With MS1, we obtain for substitutional bromine on the chlorine site (Br$_{Cl}$) in a sheet of CoO$_8$Cl$_2$ (1 out of 6) an IP of 8.15 eV.
Calculations on neutral tantalum on the platinum site (Ta$_{Pt}$) (next to 8 Pt and 4 V) in tetragonal Pt$_6$VTa (#123) (calculated in a cell of 32 atoms) with r2SCAN (remark: doubtful) yield a density of electronic states g(E) within roughly 0.4 eV on either side of the Fermi level of 0.661 states/eV per atom, a degree of spin polarisation around E$_F$ of 46.21 % and a total spin magnetic moment of the cell of 9.878 μ_B.